r²SCAN predicts that hexagonal LaHfAu2Ga2 (space group P-6m2, hexagonal) has a bare conduction-electron plasma energy Ep of 3.36 eV, a smallest eigenvalue of the unscreened plasma frequency tensor of 2.28 eV, a lowest plasmon excitation energy of 13.04 eV, a fraction of incident sunlight absorbed by an opaque specimen of 48 %, a luminous transmittance T_lum for a 10 nm thin film of 29 % and a spectral extent of optical hyperbolicity of 0.00 eV.

r²SCAN predicts that orthorhombic SrMg4Ir (space group Pmma, orthorhombic) has a spectral extent of optical hyperbolicity of 0.00 eV and an average interband contribution to Im(ε) in the 800–2500 nm range of 42.

HSE gives rhombohedral RbLaCo2Cl8 (space group R-3, rhombohedral) a max abs(m) in Co atomic spheres of 2.57 μ_B.

r²SCAN predicts that monoclinic ScOF (space group P21/c, monoclinic) has an electric field gradient Vzz at Sc of 2.28 ×10²¹ V/m², an EFG asymmetry (Sc) of 0.63, a magnitude of the Sc quadrupole coupling constant of 12.1 MHz, a highest nuclear quadrupole resonance frequency of scandium of 2.48 MHz, an electric field gradient Vzz at O of -1.01 ×10²¹ V/m² and an EFG asymmetry (O) of 0.35.

r²SCAN gives orthorhombic Sr2SnO4 (space group Cmce, orthorhombic) a density of states effective mass for electrons of 0.40 m0, a NC (300 K) of 6.4e+18 cm^-3, an energy separation between the two lowest conduction bands of 2.08 eV, a mh* of 5.6 m0, a m*_DOS,h of 7.9 m0 and a valence band effective density of states Nv at 300 K of 5.6e+20 cm^-3.

HSE predicts that orthorhombic Rb2HfSeS2 (space group Cmcm, orthorhombic) has a theoretical lowest direct bandgap of 2.61 eV, a theoretical band-gap energy (incl. SOC) of 2.60 eV and a theoretical direct gap Eg,dir with spin-orbit coupling included of 2.60 eV.

r²SCAN predicts that Y2AgIn2 (space group Amm2) has a compression modulus of 66 GPa.

r²SCAN+U+rVV10 predicts that trigonal Mn2I3Br (space group P3m1, trigonal) has a cell volume per atom of 32.2 Å³/atom.

r²SCAN+U gives rhombohedral CuFeO3 (space group R-3, rhombohedral) a magnetisation μ0M of 0.72 T.

HSE predicts that monoclinic Co2Pt (space group C2/m, monoclinic) has a theoretical band gap of 0.00 eV.

r²SCAN+SOC gives monoclinic C12H18Br2 (space group P21/c, monoclinic) a VB spin splitting of 0.00 meV, a valence-band spin-splitting coefficient α of 0.00 eV Å, a conduction-electron spin splitting of 0.00 meV and a spin-splitting coefficient α for conduction electrons of 0.00 eV Å.

r²SCAN predicts that orthorhombic Fe5RhPt4 (space group Pmmm, orthorhombic) has a max. atomic-sphere spin moment ms of 3.34 μ_B.

r²SCAN gives Nd2Mn3Sb4S12 (space group P-1) a stiffness matrix element C11 of 82.3 GPa, a stiffness matrix element C12 of 26.5 GPa, a stiffness matrix element C13 of 24.5 GPa, a stiffness matrix element C22 of 71.0 GPa, a stiffness matrix element C23 of 29.2 GPa and a stiffness matrix element C33 of 83.5 GPa.

r²SCAN gives orthorhombic NbVMo3 (space group Cmcm, orthorhombic) a real part of the dielectric function at 633 nm of -2.8 and an ε2 at 633 nm of 30.

r²SCAN gives Rh3S4 (space group Fd-3m) an imaginary part of the interband dielectric function at 3 eV of 11 and an imaginary part of the interband dielectric function at 5 eV of 7.6.

r²SCAN+rVV10 gives Cu2Sb2S5 (space group C2/m) an average net Bader charge per Cu atom of 0.63 e, an average net Bader charge per Sb atom of 1.21 e and an average net Bader charge per S atom of -0.73 e.